Calculated properties

wurtzite GaAs, (10-10) surface, 17.5 Å thick layer by LDA -> ionization potential (IP) 4.99 eV; vs observed: GaAs (F-43m): ionisation energy 5.47 eV (vacuum-cleaved surface)
Al2TeSe, neutral Te-on-Se antisite in a sheet, 36-atom cell, from the pure elements by PBE+D3(BJ) (remark: doubtful: it includes the strain energy of another functional's geometry) -> energy of formation 0.63 eV
GeSiS4 (I-4), neutral Si vacancy, 30-atom cell, from the pure elements by PBE+D3(BJ) (remark: doubtful: it includes the strain energy of another functional's geometry) -> energy of formation 3.93 eV
Bi2O2Te (Fmmm) by PBEsol -> V/N 19.9 Å3/atom
InGaSeTe (Cm), ultrathin sheet, 1 ML by optB88-vdW -> theoretical minimum direct energy gap 1.018 eV
AgCuAl (Imm2), neutral Al monovacancy (V(Al)), supercell size: 27 atoms, reference: pure elements by PBEsol -> energy of formation 1.32 eV
PtPdSi2 (P21/m), Ge atom occupying a Si lattice site (Ge(Si)) (site 1 of 2), biaxially strained by -3% in the ordered crystal's own (010) plane, 1 out of 16 by r2SCAN+D3(BJ)-ATM -> energy of substitution 0.41 eV
Sn2PbSi5 (Pm) by SevenNet-l3i5 (machine-learned potential) -> V/N 27.1 Å3/atom